Calculated properties

Zn4Sn2SiGeO12 (R3), at 2.5 GPa by PBE -> ΔV/V -1.298 %
Hg2Zn3SeTe4 (Imm2), -1.5% biaxial strain in the (001) plane by LDA -> longest Zn–X distance (X = first-shell neighbor) 2.600 Å, strain component in the direction normal to (001) 1.955 %
WSe3 (P4/ncc) by GFN1-xTB (tight binding) (remark: doubtful: it relaxed to a cell whose proportions differ from the given one's by over 8%; without LO-TO splitting) -> highest phonon wavenumber at q = 0 (without LO–TO splitting) 386 cm⁻¹
SrPbZr2O6 (Pmm2) by HSE06@PBE -> calculated direct band gap 5.018 eV